Computed values

MgFePt2 (No. 123) by EAM (force field) (remark: doubtful: it relaxed to a cell whose proportions differ from the given one's by over 8%) => shear modulus (Hill average) 37.77 GPa, Young's modulus (Hill average) 103.2 GPa, elastic constant C11 215.9 GPa, elastic constant C12 64.77 GPa, elastic constant C13 104.6 GPa, elastic constant C33 170.4 GPa
ZnIn2SnN4 (No. 82) by PET-OMAD-S (machine-learned potential) => formation energy 0.0 eV per atom
Pt3S4TeSe (No. 8) by rev-vdW-DF2 => formation energy -0.5 eV per atom
Ba4Zr3PbO12 (No. 229), -0.8% axial strain in the [111] direction by r2SCAN+rVV10 => energy relative to the unstrained cell 0.655 meV/atom, uniaxial stress, positive in tension -1.760 GPa
ordered CdS0.25Se0.5Te0.25 (No. 121) by HISS+SOC => hole mass (harmonic mean over directions) 0.303 m_e
Ni2CuIn (Fm-3m) by HSE06 => density of states within about 0.2 eV of the Fermi level 0.431 states/eV per atom, mean Fermi velocity 7.065 10⁵ m/s
Rb2ThPbSeS3 (No. 6) by HSE06 (remark: without LO-TO splitting) => highest zone-center phonon 276 cm⁻¹
CaPb2SnTe4 (No. 10) by WC => formation energy -0.7 eV per atom